First-principles data

1. Zr₂CuGeSi₃ (space group Cmcm): r²SCAN mean surface energy of the equilibrium shape 1.64 J/m², share of the equilibrium shape on its main form of face 27 %, flatness of the equilibrium shape 1.025, elongation of the equilibrium shape 1.03, sphericity of the equilibrium shape 0.94, formation energy of a 5 nm particle -0.363 eV per atom
2. Ba2ThS6 (space group P42/nmc): r²SCAN mean surface energy of the equilibrium shape 0.365 J/m², share of the equilibrium shape on its main form of face 51 %, flatness of the equilibrium shape 1.82, elongation of the equilibrium shape 1, sphericity of the equilibrium shape 0.81, formation energy of a 5 nm particle -1.834 eV per atom
3. Ba₃Fe₂O₆ (space group P2₁/c): r²SCAN mean surface energy of the equilibrium shape 0.66 J/m², share of the equilibrium shape on its main form of face 32 %, flatness of the equilibrium shape 1.193, elongation of the equilibrium shape 1, sphericity of the equilibrium shape 0.90, formation energy of a 5 nm particle -2.328 eV per atom
4. CdGa₂SnAs₄ (space group I4̄): r²SCAN+rVV10 mean surface energy of the equilibrium shape 0.781 J/m², share of the equilibrium shape on its main form of face 52 %, flatness of the equilibrium shape 1.01, elongation of the equilibrium shape 1, sphericity of the equilibrium shape 0.95, formation energy of a 5 nm particle -0.138 eV per atom
5. Mg₄HgS₅ (space group I4/m): r²SCAN mean surface energy of the equilibrium shape 0.428 J/m², share of the equilibrium shape on its main form of face 66 %, flatness of the equilibrium shape 1, elongation of the equilibrium shape 1.07, sphericity of the equilibrium shape 0.81, formation energy of a 5 nm particle -1.246 eV per atom
6. ilmenite magnesium metastannate: r²SCAN mean surface energy of the equilibrium shape 1.39 J/m², share of the equilibrium shape on its main form of face 29 %, flatness of the equilibrium shape 1.56, elongation of the equilibrium shape 1, sphericity of the equilibrium shape 0.92, formation energy of a 5 nm particle -2.181 eV per atom
7. Zr₃TlC (space group Pm3̄m): r²SCAN mean surface energy of the equilibrium shape 1.80 J/m², share of the equilibrium shape on its main form of face 54 %, flatness of the equilibrium shape 1, elongation of the equilibrium shape 1, sphericity of the equilibrium shape 0.94, formation energy of a 5 nm particle -0.260 eV per atom
8. Sc₆GeTe₅ (space group P6̄2m): r²SCAN mean surface energy of the equilibrium shape 0.76 J/m², share of the equilibrium shape on its main form of face 51 %, flatness of the equilibrium shape 1, elongation of the equilibrium shape 1.38, sphericity of the equilibrium shape 0.93, formation energy of a 5 nm particle -1.154 eV per atom
9. gallium antimonate (GaSbO₄) (space group Cmmm): LDA mean surface energy of the equilibrium shape 1.27 J/m², share of the equilibrium shape on its main form of face 49 %, flatness of the equilibrium shape 2.199, elongation of the equilibrium shape 1.07, sphericity of the equilibrium shape 0.82, formation energy of a 5 nm particle -1.798 eV per atom
10. Hf₃Ni₄As₄ (space group Immm): r²SCAN+rVV10 mean surface energy of the equilibrium shape 1.22 J/m², share of the equilibrium shape on its main form of face 55 %, flatness of the equilibrium shape 1.289, elongation of the equilibrium shape 1.03, sphericity of the equilibrium shape 0.90, formation energy of a 5 nm particle -0.596 eV per atom
11. Sc₅Si₆ (space group Cmcm): r²SCAN (remark: with most of the surface rearranged) mean surface energy of the equilibrium shape 1.202 J/m², share of the equilibrium shape on its main form of face 35 %, flatness of the equilibrium shape 1.07, elongation of the equilibrium shape 1.04, sphericity of the equilibrium shape 0.89, formation energy of a 5 nm particle -0.579 eV per atom
12. Y4HfN5 (space group C2/m): r²SCAN mean surface energy of the equilibrium shape 1.227 J/m², share of the equilibrium shape on its main form of face 67 %, flatness of the equilibrium shape 1, elongation of the equilibrium shape 1.02, sphericity of the equilibrium shape 0.81, formation energy of a 5 nm particle -1.819 eV per atom
13. Mn2CoB2 (space group P4/mbm): r²SCAN mean surface energy of the equilibrium shape 2.782 J/m², share of the equilibrium shape on its main form of face 39 %, flatness of the equilibrium shape 1.01, elongation of the equilibrium shape 1, sphericity of the equilibrium shape 0.95, formation energy of a 5 nm particle -0.204 eV per atom
14. Gd₅N (space group C2/m): r²SCAN+rVV10 mean surface energy of the equilibrium shape 1.059 J/m², share of the equilibrium shape on its main form of face 26 %, flatness of the equilibrium shape 1.06, elongation of the equilibrium shape 1.09, sphericity of the equilibrium shape 0.93, formation energy of a 5 nm particle -0.328 eV per atom
15. Fe₈Ga (space group R3̄): r²SCAN mean surface energy of the equilibrium shape 2.377 J/m², flatness of the equilibrium shape 1, elongation of the equilibrium shape 1.01, sphericity of the equilibrium shape 0.97, formation energy of a 5 nm particle 0.155 eV per atom
16. CuGe₂As₃ (space group Cc): GGA-PBEsol mean surface energy of the equilibrium shape 0.708 J/m², flatness of the equilibrium shape 1.01, elongation of the equilibrium shape 1.02, sphericity of the equilibrium shape 0.96, formation energy of a 5 nm particle 0.105 eV per atom
17. Hf₄ZnN₂ (space group R3̄m): r²SCAN mean surface energy of the equilibrium shape 1.84 J/m², flatness of the equilibrium shape 1, elongation of the equilibrium shape 1, sphericity of the equilibrium shape 0.89, formation energy of a 5 nm particle -0.948 eV per atom
18. KLiTe (space group P4/nmm): r²SCAN mean surface energy of the equilibrium shape 0.26 J/m², share of the equilibrium shape on its main form of face 41 %, flatness of the equilibrium shape 1.977, elongation of the equilibrium shape 1, sphericity of the equilibrium shape 0.86, formation energy of a 5 nm particle -1.200 eV per atom
19. Mn2Pd3 (space group C2/m): r²SCAN mean surface energy of the equilibrium shape 1.513 J/m², share of the equilibrium shape on its main form of face 37 %, flatness of the equilibrium shape 1.02, elongation of the equilibrium shape 1.01, sphericity of the equilibrium shape 0.93, formation energy of a 5 nm particle -0.177 eV per atom
20. Cu₂TiTe₃ (space group C2/m): r²SCAN mean surface energy of the equilibrium shape 0.24 J/m², share of the equilibrium shape on its main form of face 56 %, flatness of the equilibrium shape 2.664, elongation of the equilibrium shape 1.18, sphericity of the equilibrium shape 0.71, formation energy of a 5 nm particle -0.432 eV per atom
21. KGaSi2O6 (space group I41/a): r²SCAN+rVV10 (remark: with most of the surface rearranged) mean surface energy of the equilibrium shape 1.08 J/m², share of the equilibrium shape on its main form of face 27 %, flatness of the equilibrium shape 1.1, elongation of the equilibrium shape 1, sphericity of the equilibrium shape 0.914, formation energy of a 5 nm particle -2.605 eV per atom
22. PdSbO₄ (space group Cmmm): r²SCAN mean surface energy of the equilibrium shape 0.76 J/m², share of the equilibrium shape on its main form of face 59 %, flatness of the equilibrium shape 2.82, elongation of the equilibrium shape 1.06, sphericity of the equilibrium shape 0.75, formation energy of a 5 nm particle -0.931 eV per atom
23. TiTa₂C₃ (space group P3̄m1): r²SCAN mean surface energy of the equilibrium shape 1.76 J/m², share of the equilibrium shape on its main form of face 100 %, flatness of the equilibrium shape 1, elongation of the equilibrium shape 1, sphericity of the equilibrium shape 0.81, formation energy of a 5 nm particle -0.645 eV per atom
24. hcp hafnium metal (space group P6₃/mmc): r²SCAN mean surface energy of the equilibrium shape 2.009 J/m², share of the equilibrium shape on its main form of face 44 %, flatness of the equilibrium shape 1, elongation of the equilibrium shape 1.02, sphericity of the equilibrium shape 0.97, formation energy of a 5 nm particle 0.346 eV per atom